O2 on θ = 0.5 ML O (threefold hollows, 2×1) on W(110), associative (non-dissociative) adsorption at 0.88 nm⁻² by r2SCAN+rVV10 (remark: a lower site may have been missed; at best metastable, as a reacted form is lower in r2SCAN+rVV10) => shortest O(adsorbate)-W(surface) bond length 1.99 Å, largest Δd(O-O) on adsorption 0.286 Å
orthorhombic antipolar ZrO2 (space group No. 61, Pbca) containing scandium on 6.25% of its cation sites and charge-balancing oxygen vacancies on 1.56% of its O sites, film constrained in plane to the (111) net of the polar phase, biaxially strained by 0%, own lowest-energy orientation, alloy modeled by one Zr30Sc2O63 SQS by DFT-PBEsol (remark: not checked against measurements) => relative energy (polar Pca2_1 film = 0) -7.8 meV per formula unit
α-Al2O3(0001), hydroxylated, 15.3 bridging OH groups/nm², reaction O-SiMe3* + Al2Me6 → O-Al2Me5* + SiMe4 (inhibitor's displacement; following O-H* + SiMe3(NMe2) → O-SiMe3* + HNMe2; the grafted Si is bonded to one O of the surface), slab model with a 1.37 nm² lateral cell by HSE06-D3(BJ)//r2SCAN+rVV10 (remark: not checked against measurements; a higher saddle may lie on the way; a lower path may exist; crowded by its periodic images; other bonds change too) => activation barrier relative to the adsorbed state 2.58 eV, relative energy of the transition state (zero = separated reactants) 1.70 eV, energy barrier of the reverse surface reaction, from adsorbed products 3.13 eV, max(Ej − Ei) over all states i and later states j of the reaction path, including the desorbed state 2.58 eV
near-interfacial V_O in an amorphous Al2O3/InGaZnO4 bilayer, both layers amorphous, 0.6 Å into the amorphous Al2O3 from interface 1, total charge +2, reaction: H in the O vacancy + H on a nearby anion → the vacancy + H2 by DFT-r2SCAN (remark: one path at one site in one model; only H's modes are counted; not checked against measurements) => zero-point energy of the transition state minus that of the reactant state, with hydrogen -0.139 eV, zero-point energy contribution to the forward reaction barrier for deuterium -0.098 eV, zero-point contribution to the barrier of the back reaction with hydrogen -0.021 eV, zero-point correction to the reverse barrier with deuterium -0.015 eV, ΔZPE of reaction for H -0.118 eV, ZPE correction to the reaction energy (D) -0.084 eV